Q: What does optB88-vdW give for Rb$_{4}$SeS (space group #123)?
A: The alloy formation enthalpy from the Fm$\bar{3}$m parent compounds Rb$_{2}$Se and Rb$_{2}$S is 3.050 meV/atom.